Within DFT-r2SCAN, TiPd2 in I4/mmm (-3% uniaxial strain along [001], other dimensions held) is found to have a mean distance to the nearest neighbour of 2.658 Å, a shortest distance from Pd to its first shell of neighbours of 2.658 Å and a longest distance from Pd to its first shell of neighbours of 3.247 Å.

B1 In1 Nb1 Ti2 in P4/mmm (on the lattice of HfTi2InB) was studied in DFT-r2SCAN, where its mean distance to the nearest neighbour equals 2.375 Å and its mean distance from the Nb site to its 2 nearest neighbours equals 2.268 Å.

Al7 Hf1 in Fm-3m (on the lattice of HfGa7) was studied in DFT-r2SCAN, where its mean distance to the nearest neighbour equals 2.908 Å and its mean distance from the Al site to its 12 nearest neighbours equals 2.908 Å.

Within DFT-r2SCAN, Cd1 Mg3 S4 in P-43m (-2.25% uniaxial strain along [001], other dimensions held) is found to have a mean distance to the nearest neighbour of 2.442 Å, a shortest distance from Mg to its first shell of neighbours of 2.430 Å and a longest distance from Mg to its first shell of neighbours of 2.430 Å.

Cd3 S4 Sn1 in P4/mmm (on the lattice of Pb3SnS4) was studied in DFT-r2SCAN, where its mean distance to the nearest neighbour equals 2.804 Å and its mean distance from the Cd site to its 6 nearest neighbours equals 2.946 Å.

Within DFT-r2SCAN, Cs3 Mo1 Na1 O8 W1 in P3m1 (+1% biaxial strain in the (0001) plane, other dimensions held) is found to have a mean distance to the nearest neighbour of 2.097 Å, a shortest distance from Mo to its first shell of neighbours of 1.754 Å and a longest distance from Mo to its first shell of neighbours of 1.780 Å.

Within DFT-HSE06, Ga2 S2 Se1 in Cc (-3% biaxial strain in the (001) plane, other dimensions held) is found to have a mean distance to the nearest neighbour of 2.264 Å, a shortest distance from Ga to its first shell of neighbours of 2.198 Å and a longest distance from Ga to its first shell of neighbours of 2.431 Å.

Cd3 Nb1 in Pm-3m (on the lattice of NbIr3) was studied in DFT-r2SCAN, where its mean distance to the nearest neighbour equals 2.757 Å and its mean distance from the Cd site to its 12 nearest neighbours equals 2.757 Å.

S4 Sn5 Te1 in C2/m (on the lattice of Pb5S4Te) was studied in DFT-r2SCAN, where its mean distance to the nearest neighbour equals 2.783 Å and its mean distance from the Sn site to its 6 nearest neighbours equals 3.053 Å.

CsCl-type CoSi in Pm-3m (+2.25% shear strain between [001] and [110]) was studied in DFT-r2SCAN, where its mean distance to the nearest neighbour equals 2.367 Å, its shortest distance from Co to its first shell of neighbours equals 2.367 Å and its longest distance from Co to its first shell of neighbours equals 2.418 Å.

Within DFT-r2SCAN, Nb7Pt in I4/mmm (on the lattice of V7Pt) is found to have a mean distance to the nearest neighbour of 2.579 Å and a mean distance from the Nb site to its first shell of neighbours of 2.725 Å.

Ba4 Se3 Te1 in I4/mmm (+1% uniaxial strain along [110], other dimensions held) was studied in DFT-r2SCAN, where its mean distance to the nearest neighbour equals 3.334 Å, its shortest distance from Ba to its first shell of neighbours equals 3.260 Å and its longest distance from Ba to its first shell of neighbours equals 3.486 Å.